Simulation summary

According to r²SCAN, an Hf atom at the coincidence-site interface of the (0001) face of Ru with the Al-terminated (0001) face of α-Al2O3 (preferred site, area per solute 0.76 nm², surface cell ratio 3:1, relative rotation 30°, residual Al2O3 strain -1.6% / -1.6%) (remark: an idealized interface, with no sites tried inside the Al2O3; a lower structure may exist; a lower, rearranged form isn't counted) has a smallest Hf-Ru spacing around the Hf solute of 2.66 Å, a Bader charge of the Hf solute of 1.65 e and a Voronoi cell volume of the Hf solute of 14.4 Å3.